Computed values

With isotropic Eliashberg theory in PBEsol, we obtain for WOsBe (space group Ima2) an isotropic Eliashberg Tc of 2.0 K. Calculations on GeWO4 (space group P2/c) with r2SCAN+D4 yield a calculated Kane energy at the minimum direct band gap of 0.88 eV. With DFT (r2SCAN), we obtain for CdAlSbTe (space group Pmm2) an E_form of -0.40 eV atom⁻¹. Calculations on Li7Ba2Au (space group R-3m) with r2SCAN+rVV10 yield a D_calc of 3.08 g/cm^3, a cohesive energy of 2.10 eV atom⁻¹ and a density of states at the Fermi level of 0.54 per eV per atom. With a calculation of effective masses (r2SCAN on HSE06's structure, without spin-orbit coupling), we obtain for SD-Li2PO2N a direction-averaged hole mass of 11.13 mₑ, an electron density-of-states effective mass of 0.59 mₑ, a smallest principal value of the conduction-band effective mass tensor of 0.57 mₑ, an effective electron mass mn* in the direction of largest mass of 0.64 mₑ, an energy separation to the next conduction band at the CBM of 1.11 eV and a DOS effective mass md* for holes of 15.14 mₑ. Calculations on BaPbF4 (space group R-3m) with hybrid DFT (HSE06) yield a calculated smallest direct band-gap energy Eg,dir of 6.31 eV, a calculated SOC-corrected band gap of 5.68 eV, a D_calc of 6.22 g/cm^3 and an E_compound − E_competing phases of 5 meV per atom. Calculations on Li3MoF5 (space group Cm) with r2SCAN+U yield an E_form of -2.72 eV atom⁻¹. Calculations on Ruddlesden–Popper NaLaTiO4 with DFT (r2SCAN) yield an E_form of -3.24 eV atom⁻¹. Calculations on Ce3TiBi5 (space group P63/mcm) with r2SCAN+rVV10 (remark: the magnetic order is undecided) yield a site magnetic moment (max.) of 1.05 Bohr magnetons, a saturation magnetization of 0.05 T, an abs((N_↑ − N_↓)/(N_↑ + N_↓)) at EF of 16 % and a min(E_non-FM) − EFM of -2 meV per magnetic atom. With r2SCAN+rVV10, we obtain for HgBrCl (space group Cmc21) a total magnetic moment per atom of 0.00 μ_B/atom. With at 1064 nm, r2SCAN carried to HSE06's gap by Miller's rule, we obtain for KSrSbO3 (space group R3m) (wavelength: 1064) an effective NLO coefficient at 1064 nm for optimised phase-matching angles of 0.00 pm/V, a d_eff²/n³ for phase-matched SHG at 1064 nm of 0.00 pm²/V², a powder SHG coefficient at 1064 nm of 2.21 pm/V and a largest second-harmonic d coefficient for all-parallel polarisations at a fundamental wavelength of 1064 nm of 3.40 pm/V. Calculations on Ba2HfPoO6 (space group R-3) with DFT (r2SCAN) yield a calculated smallest direct band-gap energy Eg,dir of 3.35 eV and a calculated SOC-corrected band gap of 2.25 eV.